We ran DFT (r2SCAN) on Fe6CoAu2 in P4/nmm and found that its E_f is -0.1 eV atom⁻¹. When orthorhombic La8Ni3CoO16 in Pmma is calculated with r²SCAN+U, the density is 6.92 g/cm3 and the energy relative to competing phases is 11 meV per atom. When triclinic EuGa18B5ON23 in P1 is calculated with DFT (r2SCAN), the shear elastic modulus is 105 GPa and the E is 267 GPa. We ran DFT (r2SCAN) on tetragonal LaCoGe3 in I4mm and found that its shear elastic modulus is 59 GPa and its E is 149 GPa. When triclinic FeGe16Si6O44(PO4) in P1 is calculated with DFT (r2SCAN) (remark: the magnetic order is undecided), the maximum local magnetic moment is 3.71 μB. We ran hybrid DFT (HSE06) on monoclinic La2Te3O12 in C2/c and found that its volume per atom is 15 A^3/atom. When trigonal Sn5As6 in P-3m1 is calculated with DFT (r2SCAN), the volume per atom is 27 A^3/atom. When rhombohedral Ti5Au4C4 in R-3m is calculated with DFT (r2SCAN), the bulk modulus is 187 GPa. We ran r²SCAN+rVV10 on Al3IrS6 in Cc and found that its magnetic moment per atom is 0.0 μB/atom. When monoclinic AgInHfS4 in P2/m is calculated with r²SCAN+rVV10, the calculated minimum direct energy gap is 1.56 eV. When monoclinic Al4SbSiTe3 in C2/m is calculated with hybrid DFT (HSE06), the calculated minimum direct energy gap is 1.66 eV and the calculated energy gap including spin-orbit interaction is 1.23 eV. When monoclinic ordered NiGe0.75Si0.25 in P2_1/m is calculated with DFT (r2SCAN), the shear elastic modulus is 75 GPa and the E is 195 GPa. We ran DFT (r2SCAN) on cubic MoTc2Ge in Fm-3m and found that its E_f is -0.1 eV atom⁻¹. When monoclinic CdZn3As4O14 in P2_1 is calculated with DFT (r2SCAN), the shear elastic modulus is 38 GPa and the E is 100 GPa. We ran DFT (r2SCAN) on tetragonal CaNb2Ir2(105) in I4/mmm and found that its γ_surf is 1.8 J/m². We ran r²SCAN+rVV10 on cubic CsGaF3 in Fm-3m and found that its bulk modulus is 47 GPa. When orthorhombic Cu3PSe3S in Pmn2_1 is calculated with the study of doping limits (r²SCAN, against HSE06's band edges), the n-type pinning energy below the CBM is 0.70 eV and the p-type pinning level E_pin − E_VBM is -0.97 eV. When rhombohedral LaBiNiGeO6 in R3 is calculated with r²SCAN+U, the volume per atom is 12 A^3/atom. We ran DD-RSH-CAM with spin-orbit coupling on orthorhombic Sr2Nb2SiO7 in Pmc2_1 and found that its calculated DD-RSH-CAM minimum direct gap minus fundamental gap is 0.02 eV. We ran DFT (r2SCAN) on tetragonal Ta4Ru3Pd2 in I4/mmm and found that its volume per atom is 16 A^3/atom. We ran r²SCAN+rVV10 on tetragonal CuBe2GaTe4 in I-4 and found that its magnetic moment per atom is 0.0 μB/atom. We ran DFT (r2SCAN) on Ba3SnS5 in P4/ncc and found that its E_f is -1.8 eV atom⁻¹. We ran DFT (r2SCAN) on monoclinic Ag2HgSiSe2S2 in C2 and found that its E_f is -0.4 eV atom⁻¹. We ran DFT (r2SCAN) on SrLaScGeO6 in R3 and found that its density is 6.02 g/cm3, its energy relative to competing phases is 15 meV per atom and its cohesive energy of the solid is 6.25 eV atom⁻¹.